Calculated properties

At the r2SCAN+rVV10 level, potassium digermanate (K₂Ge₂O₅) [No. 15] shows an elastic shear modulus of 15 GPa and a modulus of elasticity of 37 GPa.

According to r2SCAN, V₂SiO₅ [No. 70] has an elastic shear modulus of 72 GPa and a modulus of elasticity of 193 GPa.

At the r2SCAN+U level, NiGaCrO₄ [No. 91] shows an elastic shear modulus of 90 GPa and a modulus of elasticity of 236 GPa.

According to r2SCAN, Tm₃Pd₈Sb₄ [No. 225] has an elastic shear modulus of 33 GPa and a modulus of elasticity of 90 GPa.

At the r2SCAN level, Ni₁₄ZnSi [No. 139] shows an elastic shear modulus of 91 GPa and a modulus of elasticity of 239 GPa.

According to r2SCAN+rVV10, YB [No. 166] has an elastic shear modulus of 32 GPa and a modulus of elasticity of 85 GPa.

At the r2SCAN level, Ca₃Al₂TiSi₃O₁₃F₂ [No. 2] shows an elastic shear modulus of 80 GPa and a modulus of elasticity of 201 GPa.

According to r2SCAN+U, Sr₈Y₃Cu₈CrNb₄O₃₂ [No. 1] has an elastic shear modulus of 64 GPa and a modulus of elasticity of 166 GPa.

According to r2SCAN+rVV10, Ba₂Au₁₇ [No. 166] (spin-paired calculation) has an elastic shear modulus of 23.8 GPa and a modulus of elasticity of 67.2 GPa.

According to r2SCAN, Sc₅Co₂ [No. 15] has an elastic shear modulus of 23 GPa and a modulus of elasticity of 63 GPa.

According to r2SCAN, ScHf₃Zr₂ [No. 189] has an elastic shear modulus of 55 GPa and a modulus of elasticity of 139 GPa.

According to r2SCAN, La2W3O12 [Pbcn] has an elastic shear modulus of 10 GPa and a modulus of elasticity of 28 GPa.

According to r2SCAN, LiMnZn₆ [No. 123] has an elastic shear modulus of 38 GPa and a modulus of elasticity of 97 GPa.

At the r2SCAN level, Hf₄NbN₅ [No. 187] shows an elastic shear modulus of 170 GPa and a modulus of elasticity of 425 GPa.

According to r2SCAN, GdNi₄In [No. 216] has an elastic shear modulus of 56 GPa and a modulus of elasticity of 150 GPa.

At the r2SCAN level, spiroffite (Mn₂Te₃O₈) shows an elastic shear modulus of 25 GPa and a modulus of elasticity of 62 GPa.

According to r2SCAN+rVV10, Th₂CN [No. 166] has an elastic shear modulus of 90 GPa and a modulus of elasticity of 230 GPa.

According to r2SCAN+rVV10, Pb₅Bi₂S₈ [No. 164] has an elastic shear modulus of 26 GPa and a modulus of elasticity of 66 GPa.

According to r2SCAN+rVV10, La₂AlSb₄ [No. 115] has an elastic shear modulus of 34 GPa and a modulus of elasticity of 86 GPa.

At the r2SCAN level, LaNi₂Ga₅ [No. 71] shows an elastic shear modulus of 56 GPa and a modulus of elasticity of 141 GPa.

At the r2SCAN level, bcc iron [No. 229] shows an elastic shear modulus of 67 GPa and a modulus of elasticity of 177 GPa. Experiment gives it a shear modulus of 82 GPa (α bcc) and a Young's modulus of 210 GPa (99% Fe).

According to r2SCAN, MnZr₂N₃ [No. 71] has an elastic shear modulus of 142 GPa and a modulus of elasticity of 357 GPa.

At the r2SCAN+rVV10 level, IrWSb₄C₆O₆F₂₆ [No. 1] shows an elastic shear modulus of 8 GPa and a modulus of elasticity of 20 GPa.

According to r2SCAN, In₂HfO₅ [No. 62] has an elastic shear modulus of 64 GPa and a modulus of elasticity of 168 GPa.